Simulation summary

[r2SCAN] GdY2Sc3O6(O2)3 (space group Cm, no. 8): ρ = 5.16 g/cm³, E_hull (compound itself excluded from the hull) = 82 meV/atom, cohesive energy Ec = 6.36 eV atom⁻¹
[r2SCAN] Ca3TeO6 (space group R-3, no. 148): average volume per atom = 14 Å3/atom
[DD-RSH-CAM with spin-orbit coupling] BaAg2SiSe4 (space group I222): calculated energy by which the lowest direct gap exceeds the band gap with the DD-RSH-CAM functional = 0.13 eV
[r2SCAN] ScZr2NbN4 (space group I-4m2, no. 119): ρ = 6.79 g/cm³, E_hull (compound itself excluded from the hull) = 90 meV/atom, cohesive energy Ec = 6.95 eV atom⁻¹, total DOS at the Fermi energy = 0.31 per eV per atom
[r2SCAN] Pr12N7F2 (space group C2/m, no. 12): formation energy = -1.6 eV atom⁻¹
[r2SCAN+rVV10] RaPt2 (space group P6/mmm), (10-12) surface: surface formation energy = 1.2 J m⁻²
[PBEsol] Y5Ni8Rh4 (space group I-4m2, no. 119): formation energy = -0.4 eV atom⁻¹
[derived from HSE06, and from the study of a defect (r2SCAN, against HSE06's band edges)] BaCaGa4O8 (space group Imm2, no. 44), substitutional Sn on the Ga site (Sn_{Ga}): ionized donor formation energy with the Fermi level at the conduction band minimum = 2.86 eV
[HSE06] SrLaAlO4 (space group Cmcm): calculated minimum direct band gap = 4.60 eV
[a learned potential (on structures that it relaxed and DFT didn't)] LuAP (LuAlO3), ion: Cu, by: interstitial, directions: 1: ML-potential diffusion barrier for interstitial copper along the most favourable path = 0.53 eV
[r2SCAN] BaPbS4 (space group C2, no. 5), (001) facet: surface formation energy = 0.3 J m⁻²
[optB86b-vdW] ordered Ga0.5Al0.5Te (space group P-6m2, no. 187): ρ = 4.73 g/cm³